Calculated properties

BrHN2Sr4 (R-3m) by HSE06 hybrid DFT -> magnetization M 0.00 Bohr magnetons per atom
3R-ZrCl2 (R3m) by r²SCAN+rVV10 (remark: or more) -> effective hole mass mh* along the direction of largest mass 50 m₀
B2F2O3Pb (P31m) by G₀W₀@r²SCAN (with r²SCAN's spin-orbit coupling added) -> smallest direct bandgap in single-shot GW (G₀W₀) with spin–orbit effects 7.68 eV, theoretical energy difference between the lowest direct and fundamental quasiparticle gaps (G₀W₀ including spin–orbit coupling) 0.07 eV
AuLiS (Cmcm) by vdW-DF-cx -> enthalpy of formation -0.65 eV/atom
ClITl (P2_1/c) by a fit to the RPA's screening (on r²SCAN's bands) -> range-separation parameter μ 1.13 Å⁻¹
PdPtSn2Se2 (P21) by r²SCAN, of the electrons alone, at long wavelengths -> optical refractive index 4.882, optical anisotropy Δn 0.167
MgAs2P2 (P21/c) by r2SCAN meta-GGA -> electronic contribution to the dielectric constant 10.03, lowest optical phonon frequency at Γ 97 1/cm, maximum phonon frequency ω_max at Γ (with NAC) 387 1/cm
BaSb2Te4 (P4/mmm) by r²SCAN+rVV10 -> density 6.11 g/cm^3, E_coh per atom 2.95 eV/atom, density of states at the Fermi level 0.428 per eV per atom
NaAlF4 (Pnma) by a learned potential, harmonic, on a structure that the potential relaxed and DFT didn't -> minimum optical mode frequency at Γ from a machine-learning force field (MLFF, imaginary modes negative) 62 1/cm, highest Γ-point phonon frequency without LO-TO splitting (machine-learning potential) 740 1/cm, lowest cell-doubling zone-boundary phonon frequency (MLIP, imaginary modes shown as negative) 29 1/cm, most negative phonon frequency (MLIP, 0 if no imaginary modes) 0 1/cm, MLIP maximum phonon frequency 783 1/cm, first moment of the normalised phonon DOS from a machine-learned potential 334 1/cm
F6InLu (R-3) by r2SCAN meta-GGA -> volume 17.2 Å³/atom
AlBr3Cl4Te (P6_3mc) by r²SCAN+D4 -> volume 35.5 Å³/atom
GeInNaTe4 (I-4) by r²SCAN+rVV10 -> volume 34.8 Å³/atom
Ce3ThN4Te2 (P4mm) by HSE06 hybrid DFT -> theoretical VBM–CBM gap 1.48 eV
Na2Sb2Th (P-3m1) by r²SCAN+rVV10 -> energy relative to competing phases 30 meV per atom
I4Na2Zn (I-42m) by r²SCAN+rVV10 -> density 3.47 g/cm^3, E_coh per atom 2.44 eV/atom
epsilon-dititanium nitride (P4_2/mnm) by DFT (PBEsol) -> room-temperature resistivity 20.4 μΩ-cm